Simulation summary

1. MgNiTi2O6 (space group R3): rigid-ion Morse (force field) bulk modulus 170 GPa
2. NiSi2 (space group Fm-3m): DFT-PBEsol bulk modulus 157 GPa
3. SnGe (space group Fm-3m): PET-MAD-S 1.6 (machine-learned potential) bulk modulus 51 GPa
4. Li (space group Fm-3m): DFT-PBE bulk modulus 14 GPa; vs experimental value: Li (Im-3m): bulk modulus = 11.6 GPa (isothermal)
5. InN$_{2}$Sc (space group P4/mmm, No. 123): DFT-PBEsol bulk modulus 194 GPa
6. K3P (space group P63/mmc): PET-OMAD-S (machine-learned potential) bulk modulus 14 GPa
7. CsCl-type MnRh: DFT-PBE bulk modulus 186 GPa
8. CdCo$_{4}$O$_{5}$ (space group I$\bar{4}$m2, No. 119): PET-OMat-S (machine-learned potential) bulk modulus 117 GPa
9. 2H-tungsten telluride: DFT (LDA) bulk modulus 56 GPa
10. rock-salt titanium mononitride (space group Fm$\bar{3}$m, No. 225): DFT-r2SCAN bulk modulus 295 GPa; vs experimental value: bulk modulus = 325 GPa (cubic)
11. Au$_{2}$Pb (space group Fd$\bar{3}$m, No. 227): PET-OMat-S (machine-learned potential) bulk modulus 85 GPa
12. Si$_{7}$Sn (space group P$\bar{4}$3m, No. 215): GFN1-xTB (tight binding) bulk modulus 85 GPa